{"compound": "corundum Al₂O₃", "system": "germanium hopping between interstitial positions, q = +4", "method": "RPA+ on r2SCAN's orbitals", "remark": "this method missed its lab check", "three-dimensional diffusion barrier [eV]": 3.64}
{"compound": "zincblende BN", "system": "magnesium hopping between interstitial positions, q = +2", "method": "RPA+ on HSE06's orbitals", "remark": "this method missed its lab check", "three-dimensional diffusion barrier [eV]": 1.57}
{"compound": "HfSiO4", "system": "Mg migration by the interstitial mechanism, zircon-type, charge +2", "method": "HSE06 hybrid DFT", "remark": "this method missed its lab check", "migration energy along the [0 0 1] direction [eV]": 0.33}
{"compound": "wurtzite BeO", "system": "vacancy-assisted diffusion of substitutional indium on beryllium sites, q = -1", "method": "CCSD(T) embedded in RPA+", "remark": "this method missed its lab check", "activation energy for migration in the (0 0 1) plane [eV]": 2.17}
{"compound": "zincblende ZnS", "system": "nickel hopping between interstitial positions, q = 0", "method": "CCSD(T) embedded in RPA+", "remark": "this method missed its lab check", "three-dimensional diffusion barrier [eV]": 0.81}
{"compound": "Al", "system": "vacancy-assisted diffusion of substitutional tantalum on aluminum sites", "method": "r2SCAN meta-GGA", "three-dimensional migration energy [eV]": 2.27, "energy at the top of the highest solute-atom jump [eV]": 2.27, "diffusion activation energy Q [eV]": 2.92, "vacancy formation energy [eV]": 0.79, "binding energy of the solute-vacancy pair (positive when bound) [eV]": 0.14}
{"compound": "Zn₆PtIrBa₂", "space_group": "Fm3̄m, no. 225", "system": "V(Ba) migration, path: the easiest", "method": "r2SCAN on a learned potential's paths", "migration barrier Em [eV]": 0.93}
{"compound": "bixbyite Y₂O₃", "system": "sodium hopping between interstitial positions, q = +1", "method": "HSE06 hybrid DFT", "remark": "this method missed its lab check", "three-dimensional diffusion barrier [eV]": 1.08}
{"compound": "Si", "system": "vacancy-assisted diffusion of substitutional bismuth on silicon sites, q = +1", "method": "HSE06 hybrid DFT", "remark": "r2SCAN's barrier changed by -0.30 eV from the smaller supercell to the larger, so it may not be converged in the cell's size; In r2SCAN, at the lowest form, the triplet lies only +0.11 eV from the closed shell before it relaxes, and it has a path only in the smaller cell", "three-dimensional migration energy [eV]": 1.66}
{"compound": "ZnO", "system": "V migration by the interstitial mechanism, wurtzite, charge +3, unpaired electrons: 2", "method": "RPA+ on HSE06's orbitals", "remark": "In r2SCAN a form with the displaced host atom further from the guest, or the host further rearranged, lies up to 0.3 eV below the lowest compact form; this method missed its lab check", "three-dimensional diffusion barrier [eV]": 1.33}
{"compound": "monoclinic ZrO₂", "system": "silicon hopping between interstitial positions, q = +4", "method": "CCSD(T) embedded in RPA+", "remark": "this method missed its lab check", "activation energy for migration in the (1 0 0) plane [eV]": 2.51}
{"compound": "β-Si₃N₄", "space_group": "P6₃/m, no. 176", "system": "phosphorus hopping between interstitial positions, q = +1", "method": "HSE06 hybrid DFT", "migration energy along [0 0 1] [eV]": 0.42}
{"compound": "rhombohedral YOF", "system": "carbon hopping between interstitial positions, q = +4", "method": "r2SCAN meta-GGA", "remark": "In r2SCAN a form with the displaced host atom further from the guest, or the host further rearranged, lies up to 0.2 eV below the lowest compact form; In r2SCAN the search met a form with two or more host atoms on other elements' sites, 1.8 eV under the path's top; this method missed its lab check", "activation energy for migration in the (0 0 1) plane [eV]": 1.39}
{"compound": "SiC", "system": "Sn migration by the vacancy mechanism, 4H, on Si's site, paired with a vacancy of Si, charge -2, unpaired electrons: 2", "method": "r2SCAN meta-GGA", "remark": "this method missed its lab check", "activation energy for migration in the (0 0 1) plane [eV]": 2.93}
{"compound": "AlAs", "system": "vacancy-assisted diffusion of substitutional antimony on arsenic sites, q = +1", "method": "HSE06 hybrid DFT", "remark": "The lowest form's or the saddle's largest moves, in the smaller cell and then in HSE06, add up to over 0.8 Å, so HSE06's value is less sure", "three-dimensional migration energy [eV]": 2.83, "energy at the top of the highest solute-atom jump [eV]": 2.21}
{"compound": "β-Ga₂O₃", "space_group": "C2/m, no. 12", "system": "lithium hopping between interstitial positions, q = +1", "method": "r2SCAN meta-GGA", "migration energy along [0 1 0] [eV]": 0.35, "diffusion barrier in the (2 0 1̄) plane (upper limit) [eV]": 1.19, "upper bound for the barrier height of long-range 3-D migration [eV]": 1.70}
{"compound": "ZnTe", "system": "manganese hopping between interstitial positions, q = +2, unpaired electrons: 5", "method": "HSE06 hybrid DFT", "remark": "this method missed its lab check", "three-dimensional diffusion barrier [eV]": 0.56}
{"compound": "monoclinic HfO₂", "system": "vacancy-assisted diffusion of substitutional tungsten on hafnium sites, q = -2", "method": "RPA+ on r2SCAN's orbitals", "remark": "The r2SCAN search in the smaller supercell gave a path whose top lies 0.2 eV above this path's highest saddle in that same cell; this method missed its lab check", "migration energy along the [0 0 1] direction [eV]": 3.47}
{"compound": "ordered crystalline ZnGaInO₄", "system": "calcium hopping between interstitial positions, q = +2", "method": "RPA+ on r2SCAN's orbitals", "remark": "this method missed its lab check", "migration energy along the [0 1 0] direction [eV]": 1.45}
{"compound": "orthorhombic MgGeN2", "space_group": "Pna21", "system": "Mg migration by the vacancy mechanism, charge: 2, path: the easiest", "method": "HSE06 on a learned potential's paths", "migration barrier Em [eV]": 0.87}
{"compound": "MgSr₂S₃", "space_group": "Pnma, no. 62", "system": "magnesium hopping between interstitial positions, ion charge: 2, path: the easiest", "method": "HSE06 on a learned potential's paths", "migration barrier Em [eV]": 0.61}
{"compound": "GaN", "system": "tungsten hopping between interstitial positions, q = +3, unpaired electrons: 1", "method": "RPA+ on HSE06's orbitals", "remark": "this method missed its lab check", "activation energy for migration in the (0 0 1) plane [eV]": 1.45}
{"compound": "α-quartz GeO₂", "space_group": "P3₁21, no. 152", "system": "chlorine hopping between interstitial positions, q = -1", "method": "HSE06 hybrid DFT", "migration energy along [0 0 1] [eV]": 0.15}
{"compound": "In2O3", "system": "S migration by the vacancy mechanism, bixbyite, on O's site, paired with a vacancy of O, charge +2", "method": "r2SCAN meta-GGA", "remark": "this method missed its lab check", "three-dimensional diffusion barrier [eV]": 2.41}